Q: What does r2SCAN shifted to the HSE06 gap give for Ca2Si5N8 [P21]?
A: The refractive index at long wavelengths is 2.01, the electronic permittivity is 4.03, the refractive index at 589 nm is 2.05, the birefringence at long wavelengths is 0.014, the birefringence at 589 nm is 0.015 and the Abbe number is 37.

Q: What does r2SCAN+rVV10 shifted to the HSE06 gap give for BaGdAgSe2S [Cmcm]?
A: The refractive index at long wavelengths is 2.54, the electronic permittivity is 6.47, the refractive index at 589 nm is 2.73, the birefringence at long wavelengths is 0.056, the birefringence at 589 nm is 0.075 and the onset of direct absorption at 1 per μm is 2.70 eV.

Q: What does r2SCAN+rVV10 shifted to the HSE06 gap give for K(NH₃)OH [C2/m, no. 12]?
A: The refractive index at long wavelengths is 1.51, the electronic permittivity is 2.28, the refractive index at 589 nm is 1.52, the birefringence at long wavelengths is 0.012, the birefringence at 589 nm is 0.012 and the Abbe number is 55.

Q: What does r2SCAN shifted to the HSE06 gap give for pseudowollastonite-type BaGeO3 [C2/c]?
A: The refractive index at long wavelengths is 1.69, the electronic permittivity is 2.86, the refractive index at 589 nm is 1.71, the birefringence at long wavelengths is 0.055, the birefringence at 589 nm is 0.058 and the Abbe number is 49.
Experimentally, BaGeO3 (hexagonal) has a refractive index of 1.678 (at 589 nm, least principal value).